Simulation summary

rev-vdW-DF2 predicts that the band of the antisymmetric deformation of CH3 bonded to N (12 modes per cell) at the reacting site before the step O-Mo(NMe2)3* → O-MoH(NMe2)2* + MeN=CH2 (earlier: Mo(NMe2)4 binds at O-H and loses NMe2 as HNMe2) on α-cristobalite SiO2(101) with 4.9 single silanols per nm² (1.6 nm² cell) (remark: such values missed their lab check in r2SCAN+rVV10) has an intensity-weighted average harmonic wavenumber of 1431 cm⁻¹.

r²SCAN+rVV10 predicts that the band of the bend of CH bonded to two C and Ru (mixed with the C-C stretch of CH2 bonded to two C; the 7th highest in wavenumber of 7 such; 3 modes per cell) at the reacting site after the step Ru(chd)(CO)3 → Ru(chd)(CO)2* + CO (chd = 1,3-cyclohexadiene) on hydroxylated α-Al₂O₃(0001) (15.3 bridging OH/nm²) (1.4 nm² supercell) (remark: such values missed their lab check in r2SCAN+rVV10; the product may have lower forms) has an intensity-weighted average harmonic wavenumber of 863 cm⁻¹ and a harmonic wavenumber after deuteration (H → D) of 675 cm⁻¹.

r2SCAN predicts that the Sc-C pair (Sc_Si–C_Si) in 4H-SiC (4H polytype, charge -1, C1 symmetry, local vibrational mode: the 4th highest of 5, mostly of atoms other than the defect's C, in a phonon gap) (remark: its lab check passed, but had no case like this) has an ω_harm of 666 cm⁻¹ and an ω_harm (¹²C → ¹³C at one C 1.60 Å from defect C) of 654 cm⁻¹.

r2SCAN predicts that the H-Cl pair (Hᵢ–Cl_Se) in 2H-WSe₂ (2H polytype, at the measured lattice, charge -1, Cs symmetry, local vibrational mode: the 3rd highest of 3) has an ω_harm of 821 cm⁻¹ and a harmonic frequency with the defect's H replaced by D of 585 cm⁻¹.

HSE06 gives the H-Cl pair (Hᵢ–Cl_S) in 2H-WS₂ (P6₃/mmc) (2H polytype, at the measured lattice, charge -1, Cs symmetry, local vibrational mode: the 2nd highest of 5) an ω_harm of 1365 cm⁻¹.

PBEsol predicts that the band of the antisymmetric Si-C stretch of CH3 bonded to Mo and Si (one mode per cell) at the reacting site before the step F* + SiMe3* → SiMe3F (earlier: SiMe3F dissociates at its bond to F) on bare Mo(110) (1.1 nm² cell) (remark: such values missed their lab check in r2SCAN+rVV10) has a harmonic vibrational wavenumber ν̃ of 634 cm⁻¹.

r²SCAN+rVV10 predicts that the band of the rock of CH3 bonded to C (mixed with the twist of CH2 bonded to C and Zn; wag of CH2 bonded to C and Zn; the 4th highest in wavenumber of 4 such; 2 modes per cell) at the reacting site before the step ZnEt* → Zn* + Et* (earlier: ZnEt2 dissociates at its bond to Et) on bare ruthenium (0001) substrate (1.0 nm² supercell) (remark: such values missed their lab check in r2SCAN+rVV10) has an intensity-weighted average harmonic wavenumber of 931 cm⁻¹ and a harmonic wavenumber after deuteration (H → D) of 680 cm⁻¹.

r²SCAN+rVV10 predicts that the band of the scissor of GeH2 bonded to C and Si (mixed with the rock of CH3 bonded to Ge; one mode per cell) at the reacting site after the step GeH3CH3(g) → GeH2CH3* + H* (at the two atoms of one dimer (bare Si and bare Si)) on clean, 2×1-reconstructed (001) face of silicon (2.4 nm² supercell) (remark: the product may have lower forms) has a harmonic vibrational wavenumber ν̃ of 866 cm⁻¹.

HSE06 at r²SCAN's lattice predicts that the H-vacancy pair (Hᵢ–Vac_O) in argutite (GeO₂) (charge +1, C2v symmetry, local vibrational mode: the highest of 3) (remark: the H fills the vacancy) has an ω_harm of 1332 cm⁻¹.

rev-vdW-DF2 predicts that the band of the antisymmetric N-C stretch of CH3 bonded to N (mixed with the rock of CH3 bonded to N; the lower in wavenumber of 2 such; one mode per cell) at the reacting site before the step SiMe3* → SiMe2* + Me* (earlier: SiMe3(NMe2) dissociates at its bond to NMe2) on bare aluminum (111) substrate (1.1 nm² supercell) (remark: such values missed their lab check in r2SCAN+rVV10) has a harmonic vibrational wavenumber ν̃ of 1013 cm⁻¹.

r2SCAN gives a H interstitial defect in alpha-SnO (P4/nmm) (charge +1, C1 but nearly Cs symmetry, local vibrational mode: the highest of 3, mainly a stretch of O-H) (remark: the structure may be metastable in r2SCAN) an ω_harm of 3273 cm⁻¹, a harmonic frequency with the defect's H replaced by D of 2384 cm⁻¹ and a ¹⁸O-labelled mode wavenumber in the harmonic approximation (label replacing one ¹⁶O at 0.99 Å from the H of the defect) of 3262 cm⁻¹.

r2SCAN predicts that the vacancy-C pair (Vac_As–C_As) in AlAs (charge 0, Cs symmetry, local vibrational mode: the 5th highest of 11 found about its light atoms, mostly of atoms other than the defect's C, in a phonon gap) (remark: its lab check passed, but had no case like this; the defect has a further local mode, which wasn't calculated) has an ω_harm of 306 cm⁻¹.

PBEsol at r²SCAN's lattice gives the Sr-Si pair (Sr_La–Si_La) in A-type La₂O₃ (charge 0, C1 but nearly Cs symmetry, local vibrational mode: the highest of 4, mainly a stretch of O-Si) (remark: its lab check passed, but had no case like this) an ω_harm of 838 cm⁻¹.

RPBE gives C on Ge's site next to interstitial F in diamond-cubic Ge (Fd-3m) (at the measured lattice, charge -1, C2v symmetry, local vibrational mode: the 2nd highest of 3) (remark: the cell may be too small) a harmonic vibrational frequency (64-site supercell, single k-point) of 544 cm⁻¹.

r²SCAN+rVV10 gives the band of the scissor of CH2 bonded to C and N (mixed with the antisymmetric deformation of CH3 bonded to C; the higher in wavenumber of 2 such; one mode per cell) at the reacting site before the step N-Hf(NH2)(NEtMe)2* + NH3 → N-Hf(NH2)2(NEtMe)* + HNEtMe (earlier: Hf(NEtMe)4 binds at N-H and loses NEtMe as HNEtMe, then NH3 replaces the grafted group's NEtMe with NH2, releasing HNEtMe) on β-Si₃N₄(0001) surface terminated with 6.0 NH₂ and 6.0 NH per nm² (1.5 nm² supercell) (remark: such values missed their lab check in r2SCAN+rVV10) a harmonic vibrational wavenumber ν̃ of 1503 cm⁻¹ and a harmonic wavenumber after deuteration (H → D) of 1104 cm⁻¹.

HSE06 at r²SCAN's lattice gives Si on Hf's site next to Sr on Hf's site in HfO2 (Pca21) (charge -2, C1 symmetry, local vibrational mode: the 3rd highest of 3, mainly a stretch of O-Si) (remark: its lab check passed, but had no case like this; may lie within the host's longitudinal optical band) an ω_harm of 829 cm⁻¹.

r²SCAN+rVV10 gives a loss peak (mostly the antisymmetric C-H stretch of CH3 bonded to Si) in the infrared difference spectrum (after less before, reacting groups only, field normal to the surface, 20 cm-1 line width) of the step O-H* + O-SiMe2(NMe2)* → (O)2SiMe2* + HNMe2 (earlier: SiMe2(NMe2)2 binds at O-H and loses NMe2 as HNMe2) on amorphous InGaZnO₄ surface model (OH coverage = 6.9 nm⁻²) (1.2 nm² supercell) (remark: such values missed their lab check in r2SCAN+rVV10; one small patch, and a learned potential made the glass; the product may have lower forms) a harmonic vibrational wavenumber ν̃ of 3087 cm⁻¹.

r²SCAN+rVV10 predicts that the band of the rock of CH3 bonded to N (the 3rd highest in wavenumber of 4 such; one mode per cell) at the reacting site after the step SiMe3(NMe2) → SiMe3* + NMe2* on bare gold (111) substrate (1.2 nm² supercell) (remark: such values missed their lab check in r2SCAN+rVV10; the real surface's full reconstruction is left out; the product may have lower forms) has a harmonic vibrational wavenumber ν̃ of 1084 cm⁻¹ and a harmonic wavenumber after deuteration (H → D) of 830 cm⁻¹.

rev-vdW-DF2 predicts that the band of the bend of CH bonded to two C and Ru (the 5th highest in wavenumber of 6 such; 2 modes per cell) at the reacting site after the step RuCp2 → Ru(C5H5)* + C5H5* on O/Ir(111) at θ = 1/4 ML, fcc hollow sites, (2×2) (1.0 nm² supercell) (remark: such values missed their lab check in r2SCAN+rVV10; the product may have lower forms) has an intensity-weighted average harmonic wavenumber of 880 cm⁻¹.

rev-vdW-DF2 gives the band of the Ti-N stretch of N bonded to Hf and five Ti (mixed with the motion of the slab's own bonds; one mode per cell) at the reacting site after the step HfCl4 → HfCl3* + Cl* on bare TiN(100) (1.2 nm² cell) (remark: such values missed their lab check in r2SCAN+rVV10; the product may have lower forms) a harmonic vibrational wavenumber ν̃ of 475 cm⁻¹.

RPBE at r²SCAN's lattice gives the S-N pair (S_As–N_As) in GaAs (charge +1, Cs symmetry, local vibrational mode: the highest of 3) (remark: the cell may be too small) a harmonic vibrational frequency (64-site supercell, single k-point) of 459 cm⁻¹.

PBEsol gives the band of the bend of CH bonded to two C and Ta (the lower in wavenumber of 2 such; one mode per cell) at the reacting site after the step RuCp2 → Ru(C5H5)* + C5H5* on bare Ta(110) (1.2 nm² cell) (remark: such values missed their lab check in r2SCAN+rVV10; the product may have lower forms) a harmonic vibrational wavenumber ν̃ of 582 cm⁻¹.

RPBE at r²SCAN's lattice predicts that the vacancy-N pair (Vac_Zn–N_O) in ZnO (charge +1, C1 symmetry, local vibrational mode: the highest of 3, mainly a stretch of O-N) (remark: its lab check passed, but had no case like this; the defect's name may not fit its relaxed structure) has an ω_harm of 1402 cm⁻¹.

rev-vdW-DF2 predicts that the band of the S-H stretch of hydrogen-bonded SH2 bonded to Zn (the lower in wavenumber of 2 such; one mode per cell) at the reacting site after the step S-H* + MoO2Cl2 → S-MoO2Cl* + HCl on zincblende ZnS(110) surface with one H₂S adsorbed per surface Zn atom and 1/3 of the molecules dissociated to SH + H (1.2 nm² supercell) (remark: the product may have lower forms) has a harmonic vibrational wavenumber ν̃ of 2182 cm⁻¹.

HSE06 at r²SCAN's lattice predicts that Al on Zn's site next to interstitial H in zinc-blende ZnSe (F-43m) (charge 0, C3v symmetry, local vibrational mode: the highest of 3, mainly a stretch of Al-H) has a harmonic vibrational frequency (64-site supercell, single k-point) of 1704 cm⁻¹.

r2SCAN predicts that Be on B's site next to interstitial H in cubic BAs (F-43m) (charge 0, Cs symmetry, local vibrational mode: the 3rd highest of 5) (remark: may lie within the host's longitudinal optical band) has an ω_harm of 750 cm⁻¹, a harmonic vibrational frequency (64-site supercell, single k-point) of 756 cm⁻¹ and a harmonic frequency with the defect's H replaced by D of 745 cm⁻¹.

HSE06 at r²SCAN's lattice predicts that the H-P pair (Hᵢ–P_Te) in CdTe (charge 0, C3v symmetry, local vibrational mode: the 2nd highest of 4, a bend or wag of H across its bond to P, 2-fold degenerate) (remark: the structure may be metastable in r2SCAN) has a harmonic vibrational frequency (64-site supercell, single k-point) of 537 cm⁻¹.

HSE06 at r²SCAN's lattice predicts that the P-P pair (P_N–P_N) in GaN (charge 0, Cs symmetry, local vibrational mode: the 2nd highest of 4, in a phonon gap) (remark: its lab check passed, but had no case like this) has an ω_harm of 483 cm⁻¹.